First-principles data

formula & symmetry & case & functional & tin isomer shift referenced to SnO2 or CaSnO3 [mm/s] & Sn Mössbauer ΔEQ [mm/s] & electric field gradient Vzz at Sn [×10²¹ V/m²] & (Vxx − Vyy)/Vzz at the Sn site \\
\hline
Li5Sn2 & R-3m & 119Sn Mössbauer spectrum & r2SCAN & 1.89 & -0.95 & 11.5 & 0.00 \\
Ni4Cu3Sn & Pmma & tin-119 Mössbauer spectra & r2SCAN & 1.36 & 0.34 & -4.12 & 0.10 \\
YRh3Sn2 & P6/mmm & tin-119 Mössbauer spectra & r2SCAN & 1.56 & 1.40 & -16.9 & 0.00 \\
HoNiSn & P-62m & tin-119 Mössbauer spectra & r2SCAN & 1.65 & -0.74 & 8.61 & 0.48 \\